Simulation summary

compound; space group; method; density [g cm⁻³]; average nearest-neighbor distance ⟨d_NN⟩ [Å]; lattice parameter along the a axis [Å]; unit-cell parameter c [Å]; average Sb-site bond length (4 nearest neighbors) [Å]
CsRbCa2Sb2; P4mm; r²SCAN; 3.531; 3.401; 5.423; 8.668; 3.170